Computed values

According to r2SCAN with HSE06 band edges, C on As's site in Ca4AsPO (I4mm) (in the growth that favours it most) has a formation energy (charge +1, Fermi level at VBM) of 2.15 eV, a formation energy (charge 0, Fermi level at VBM) of 2.52 eV and a formation energy (charge -1, Fermi level at VBM) of 3.44 eV. At the r2SCAN level, Hᵢ-P(Si) in alpha-quartz silica (remark: P_Si–H_i(+2) is lower with its parts further apart) shows a binding energy E_b (positive if bound) for P(Si)⁺ + Hᵢ⁺ → (P(Si)-Hᵢ)²⁺ of -1.67 eV. According to r2SCAN, an isolated Bi impurity in Al9 Co2 (P2₁/c, #14) (remark: it replaces Al) has a solution energy E_sol at solute saturation of 1.71 eV and a volume change of the host lattice of 12.4 Å³ per solute atom. At the HSE06 level, the (20-1) surface of Ag2B2SeS3 (C2) (ending in half a plane of Se over B, from the bulk band edges) shows an E_vac − E_CBM of 3.4 eV. At the HSE06 level, Al2 Ca2 Mg1 O12 Si3(100) surface (P-1, #2) (outermost layer 2 O, subsurface MgAlO₂, from the bulk band edges) shows an E_vac − E_CBM of 1.7 eV. According to r2SCAN with HSE06 band edges, V(Ta) in wolframite-type gallium tantalate (under the most favorable growth conditions for the defect) (remark: further charges may be stable) has a formation energy (charge -3, Fermi level at VBM) of 14.82 eV, a formation energy (charge -4, Fermi level at VBM) of 16.94 eV and a formation energy (charge -5, Fermi level at VBM) of 19.67 eV. At the r2SCAN with HSE06 band edges level, Ag1 Cu2 S4 Sb1 (I-42m, #121) (remark: only lower bounds) shows a Fermi-level limit for hole doping measured upward from the top of the valence band of -0.71 eV and a depth of the n-type pinning level below E_C of 0.02 eV. At the r2SCAN with HSE06 band edges level, C(O) in Ge1 O5 Pb3 (P2₁, #4) (2a (0.2, 0.54, 0.4)) shows a 0–0 transition energy for hole capture starting from charge state +1 of 1.68 eV, a Franck–Condon relaxation energy on hole trapping by the +1 charge state of 0.55 eV, an average phonon energy ⟨ħω⟩ for hole trapping at a defect of charge +1 of 73 meV, a classical activation barrier to radiationless hole capture at a centre of charge +1 of 0.59 eV, a vertical emission energy for radiative hole capture by the +1 state of 1.13 eV and an emission bandwidth at room temperature for hole capture by a center of charge +1 of 0.50 eV. According to HSE06, Ga(Zn)-Cl(O) in wurtzite zinc oxide (remark: shallow levels aren't counted) has a most favorable charge state for all E_F from VBM to CBM of 2 e. At the r2SCAN level, the N–Ni exchange defect in nickel nitride (Ni₃N) (P6₃22, #182) (charge: 0) (remark: ends as another defect, in which an exchanged atom lies far from the site that it was given) shows a swap energy ΔE_swap for two nearby atoms of 4.79 eV. According to r2SCAN+rVV10, As1 Se4 Te1(100) surface (C2/m, #12) (outermost layer 2 Se, subsurface AsTe) has a perpendicular relaxation of the outermost selenium atoms away from the slab's central plane of 0.00 angstrom. According to r2SCAN, tetragonal pentamolybdenum trisilicide(101) surface (I4/mcm, #140) (outermost layer Mo, subsurface Si) has a perpendicular relaxation of the outermost molybdenum atoms away from the slab's central plane of -0.33 angstrom.